Simulation summary

formula	system	functional	farthest excursion of the struck atom (after a recoil of 11.9 eV) [Å]	farthest excursion of the struck atom (after a recoil of 17.2 eV) [Å]	farthest excursion of the struck atom (after a recoil of 20.6 eV) [Å]	farthest excursion of the struck atom (after a recoil of 24.8 eV) [Å]	farthest excursion of the struck atom (after a recoil of 27.1 eV) [Å]	farthest excursion of the struck atom (after a recoil of 29.7 eV) [Å]
Al<sub>2</sub>O<sub>3</sub> (aluminum oxide)	primary knock-on aluminum atom, corundum, PKA CN = 6 (O), N = 190 atoms, T = 0 K, impulse ~3° off a ligand→PKA vector and 14° off a PKA→ligand vector, polar angle 61° from c, impact parameter b = 0.5 Å for the O atom 1.9 Å ahead	r2SCAN molecular dynamics	0.95	1.23	1.43	1.64	1.74	1.87